Simulation summary

DFT-LDA gives K2BiRuO6 (Fm-3m) a net spin moment of 0.0 μB per atom. WC predicts that Cr2O3 (Immm) (magnetic configuration: parallel) has a net spin moment of 1.2 μB per atom. DFT-LDA gives ScMn2 (Fd-3m) (remark: doubtful) a net spin moment of 0.0 μB per atom. DFT (PBEsol) predicts that NiCo2TiO6 (R3) has a net spin moment of 0.2 μB per atom. PBEsol+SOC gives Ho2CN2O2 (P-3m1) (at a pressure of 20 GPa) a net spin moment of 1.1 μB per atom. DFT-LDA gives α-O (C2/m) (+2% strain applied along the [010] axis) (remark: doubtful: a reported test of magnetic order or of stability may not show what is said of it) a net spin moment of 1.0 μB per atom. DFT (PBEsol) predicts that FeCo3Si2 (C2/m) (47% unlike-species pairs, C2/m ordering) has a net spin moment of 0.7 μB per atom. hybrid DFT (HSE06) predicts that RuCoCuAl (P4mm) (+1.5% shear strain between [001] and [110]) (remark: doubtful: the cells may be in different spin or electronic states, so their differences needn't come from the stated change) has a net spin moment of 0.6 μB per atom. TM predicts that C8H24Cl2CuN4O8 (P-1) has a net spin moment of 0.0 μB per atom. DFT (PBEsol) gives Mn2RhSe4 (C2/m) (uud state) a net spin moment of 0.2 μB per atom. DFT (r2SCAN) predicts that Fe3Mn2Pt4Au3 (P2/m) (on the lattice of Fe3Mn2Pt4Ni3) has a net spin moment of 1.0 μB per atom. r2SCAN-L predicts that K2HfRuO6 (Fm-3m) has a net spin moment of 0.2 μB per atom. BEEF-vdW predicts that Rb5RhSeO2 (P4/mmm) has a net spin moment of 0.2 μB per atom. DFT (PBEsol) predicts that Hf2MoCoIr2Si3 (Amm2) has a net spin moment of 0.0 μB per atom. hybrid DFT (HSE06) gives Pt4NiHg (P4/mmm) (in the Pt4NiZn lattice) a net spin moment of 0.3 μB per atom. LDA (VWN) predicts that Au3Ni4 (C2/m) (ferromagnetically ordered) has a net spin moment of 0.2 μB per atom. DFT (r2SCAN) predicts that Co3Ge2 (R-3m) has a net spin moment of 0.3 μB per atom. hybrid DFT (HSE06) gives Cu2Cr3SbSe8 (R-3m) (spins parallel) a net spin moment of 0.6 μB per atom. TPSS gives α-TiCl3 (R-3) (in the VCl3 lattice) a net spin moment of 0.2 μB per atom. DFT (r2SCAN) gives Fe3Pt2Co3 (P-4m2) a net spin moment of 1.9 μB per atom. r2SCAN+rVV10 gives C6H18Cr2N12 (R-3) (under uniaxial strain of +1.6% in the [1-100] direction, other dimensions fixed) a net spin moment of 0.2 μB per atom. hybrid DFT (HSE06) gives Fe3CoSi4 (R3) a net spin moment of 0.6 μB per atom. DFT (PBEsol) predicts that CaWMnP2 (I-4m2) (under uniaxial strain of +2% in the [100] direction, other dimensions fixed) has a net spin moment of 0.5 μB per atom. DFT-LDA gives SrFe2Se6 (P-31m) a net spin moment of 0.2 μB per atom.